First-principles data

r²SCAN+rVV10 gives weberite-type NbGd3O7 in Cmcm (remark: the magnetic order is undecided) a magnetic moment of 0.00 μB per atom.
r²SCAN+rVV10 gives V_Bi^{0} in rhombohedral Bi4SeS5 in R-3m (Bi-rich) an energy of formation of 2.95 eV.
r²SCAN+rVV10 predicts that V_Se^{0} in monoclinic Cd4GeSe6 in Cc (Se-rich) has an energy of formation of 1.48 eV.
r²SCAN predicts that orthorhombic Al2Mg3Ge3 in Pnma has a volume of 19.4 Å³/atom.